Within RPA@r²SCAN, Mg2GeSiN4 in #121 is found to have a heat of formation of -0.90 eV/atom.
Zr4Ni5Ag3Sn4 in #215 was studied in r²SCAN+rVV10, where its heat of formation equals -0.32 eV/atom.